Simulation summary

Task: estimate the r²SCAN+rVV10 result for C22H28N2NiO10 [P-1].
Answer: energy above hull 139 meV/atom, cohesive energy 4.84 eV/atom and density 1.62 g/cm³